DFT results

crystal	system	functional	surface-modification-induced change in vacuum level relative to the electrostatic potential at the slab center [eV]
initially adsorbate-free monoclinic HfO2(001) (restructured, HBr uptake of 0.9 molecules nm⁻²)	1.05 nm² surface cell	RPBE//r2SCAN+rVV10	-0.26